First-principles data

Formula  Space group  System  Functional  Remark  Substitution energy [eV]
beta-NaFeO2-type zinc germanium dinitride  -  substitutional vanadium on the germanium site, 1 in 8  SCAN+rVV10  doubtful: it includes the strain energy of another functional's geometry  -1.1
FeNiGa₂  P4/mmm  substitutional aluminum on the gallium site (Al_Ga), 1 in 16  DFT-PBEsol  -  -0.5
ScZrRh₂  Fm3̄m  substitutional hafnium on the zirconium site (Hf_Zr), 1 in 8  DFT-PBEsol  -  -0.2
Zr3In2Al  P4/mmm  Zn substituting for Al, 1 in 4  r2SCAN+SOC  doubtful: it includes the strain energy of another functional's geometry  0.5
ZrNi2Al5  I4/mmm  Hf substituting for Zr, 1 in 5  DFT-r2SCAN  -  0.4
K₂TlInO₄  P2/m  substitutional cadmium on the thallium site (Cd_Tl), 1 in 6  DFT-r2SCAN  -  0.5
Mg₅Al₉  R3̄m  substitutional silicon on the aluminum site (Si_Al) (site 1 of 3), 1 in 36  optB86b-vdW  doubtful: it includes the strain energy of another functional's geometry  0.3
ordered Pb₂SnS₁.₅Se₁.₅  P1  substitutional indium on the tin site (In_Sn) (next to 2 S and 4 Se), 1 in 4  DFT-HSE06  doubtful: it includes the strain energy of another functional's geometry  0.1
Pt3NiAl4  P4/mmm  Ag substituting for Pt (14-fold site), 1 in 12  DFT-r2SCAN  -  1.6
Ca₅Bi₃  P6₃/mcm  substitutional arsenic on the bismuth site (As_Bi), 1 in 12  DFT-HSE06  -  -0.4
Cd₆S₄SeTe  R3  substitutional aluminum on the cadmium site (Al_Cd) (next to 3 S and 1 Se), 1 in 12  MACE-MPA-0+D3(BJ) (machine-learned potential)  -  -0.1
CaGa₄O₇  C2/c  substitutional beryllium on the gallium site (Be_Ga) (site 2 of 2), 1 in 8  DFT-r2SCAN  -  1.2
In2Si2O7  C2/m  Fe substituting for Si, 1 in 8  DFT-r2SCAN  -  6.2
Hf4Zr3C7  Cm  Si substituting for C (site 4 of 7), 1 in 21  DFT-r2SCAN  -  2.9
CuAl2-type Ta₂Ni  -  substitutional arsenic on the nickel site (As_Ni), 1 in 8  DFT-r2SCAN  -  -1.1
L12 Au₃Cu  -  substitutional tin on the gold site (Sn_Au), 1 in 24  DFT-r2SCAN  -  0.2
Ba4OBr6  P63mc  Sr substituting for Ba (10-fold site), 1 in 16  DFT-PBEsol  -  0.3
InAl5As6  C2  Mg substituting for In, 1 in 4  DFT-PBEsol  -  0.2
AuAg₂In  I4/mmm  substitutional nickel on the silver site (Ni_Ag), 1 in 18  DFT-PBEsol  -  0.4
Cd3HgSe4  Pmn21  Ga substituting for Hg, 1 in 4  DFT-r2SCAN  -  -0.1
HfSe  I4₁md  substitutional phosphorus on the selenium site (P_Se), 1 in 18  r2SCAN+SOC  doubtful: it includes the strain energy of another functional's geometry  -0.3
Ta₄AlSi  I422  substitutional titanium on the tantalum site (Ti_Ta), 1 in 16  PET-OMAD-S (machine-learned potential)  -  -0.2
Hf₂Zr₂N₃  Cm  substitutional oxygen on the nitrogen site (O_N) (site 3 of 6), 1 in 18  DFT-PBEsol  -  -1.5
monoclinic Y2O3  C2/m  Ge substituting for O (site 3 of 5), 1 in 27  DFT-PBEsol  -  9.8